Simulation summary

When TaNiRuZn (I-4m2) is calculated with DFT (r2SCAN), the zinc 3d occupation number per atom is 9.9 and the centroid of the occupied Zn 3d PDOS (E_F = 0) is -7.42 eV.